DFT results

1. zinc-blende boron phosphide (#216), P-site Si (Si_P), substituted fraction x = 1/27: DFT-PBEsol (remark: doubtful) substitution energy 1.8 eV
2. Ag6BiSbSe6 (R3): DFT-HSE06 theoretical band gap 1.4 eV
3. In4Al3GaP6As2 (Pm): DFT-PBE mean electron effective mass 0.07 m_e
4. xenotime-type lutetium phosphate (110) surface, 7.2 Å thick layer: DFT-PBE ionization energy 7.4 eV
5. TiSnO4 (I-4m2), (100) surface, 3.9 Å film: PBEsol+U theoretical band gap 2.8 eV
6. PbCdS2 (R-3m), (10-10) surface, 4.6 Å film: SCAN (remark: doubtful: it includes the strain energy of another functional's geometry) surface energy 0.4 J/m2
7. NiNb2S5 (#63), free-standing 2D crystal, 2-layer: DFT-PBE density of states within about 0.2 eV of the Fermi level 0.216 states/eV per atom
8. Zn3InAl6 (P1): MACE-MPA-0 (machine-learned potential) shear modulus (Hill average) 11.66 GPa, Young's modulus (Hill average) 32.89 GPa, highest zone-centre vibration of the computed cell 278.9 cm⁻¹, Poisson's ratio (Hill average) 0.410, longitudinal speed of sound in a polycrystal 4.119 km/s, transverse speed of sound in a polycrystal 1.608 km/s